Calculated properties

## La4Sc (110) surface (#139), 5.1 Å film
DFT-HSE06 results
remark: doubtful: it includes the strain energy of another functional's geometry
E_surf: 0.74 J/m2

## VPtB (001) surface (#63), 7.3 Å film
DFT-HSE06 results
remark: doubtful: it includes the strain energy of another functional's geometry
E_surf: 2.97 J/m2

## Y8InSe4 (101) surface (#87), 7.5 Å film
PET-OMat-S (machine-learned potential) results
E_surf: 0.83 J/m2

## MgSc2N (10-10) surface (#194), 11.1 Å film
DFT (LDA) results
remark: doubtful: it includes the strain energy of another functional's geometry
E_surf: 1.58 J/m2

## Zr2N2O (100) surface (#139), 8.0 Å film
r²SCAN+rVV10 results
E_surf: 1.24 J/m2

## LiAgC2 (11-20) surface (#187), 7.5 Å film
optB88-vdW results
remark: doubtful: it includes the strain energy of another functional's geometry
E_surf: 0.45 J/m2

## lanthanum oxybromide (100) surface (#129), 12.3 Å film
DFT-HSE06 results
E_surf: 0.68 J/m2

## Ta2WB2 (100) surface (#127), 18.2 Å film
vdW-DF3-opt1 results
remark: doubtful: it includes the strain energy of another functional's geometry
E_surf: 4.04 J/m2

## Cu2InSe2S (010) surface (#9), 5.9 Å film
DFT-PBEsol results
E_surf: 0.54 J/m2

## MnCo2Ga8 (110) surface (#65), 12.8 Å film
DFT-PBEsol results
E_surf: 1.39 J/m2

## AuAl (Pnma), (100) surface, 9.3 Å film
r²SCAN+SOC results
E_surf: 1.22 J/m2

## cadmium diarsenide (001) surface (#92), 15.5 Å film
r²SCAN+D3(BJ)-ATM+SOC results
remark: doubtful: it includes the strain energy of another functional's geometry
E_surf: 0.45 J/m2